Calculated properties

Formula; System; Functional; Remark; Result
Ti(HI)NI₂* dissociation into TiNI₂* and HI* on the N/Ti-terminated TiN(100) surface; -; harmonic transition-state theory on RPBE//rev-vdW-DF2; -; log10 of the reverse rate constant in s⁻¹ at 300 °C, per site at unit coverages 9.6
amorphous InGaZnO4 (cooled at 270 K/ps); "In atom (bonded to 5 O; 3.88 Å from the defect) at an O vacancy (charge +2; the missing O was bonded to 3 In; nearest metals In at 2.3 Å, In at 2.5 Å, In at 2.7 Å, In at 3.2 Å and Ga at 3.5 Å)"; r²SCAN; "such values missed their lab check, which had only other elements; a learned potential made the glass; the sign means little, as η is near 1"; "¹¹⁵In nuclear quadrupole coupling constant (C_Q) -126 MHz; η (EFG) 0.94"